Calculated properties

Cu (Fm-3m), solute Mo on the (111) surface, unreconstructed, with the B step (close-packed, with a triangular microfacet), on the vicinal (332) surface with terraces 11.7 Å wide, one Mo per 7.6 Å of step, with Mo in place of a step-edge Cu atom by RPBE on rescaled PBEsol geometries (remark: relaxed with another moment than this method's) -> magnetic moment of Mo 2.6 μB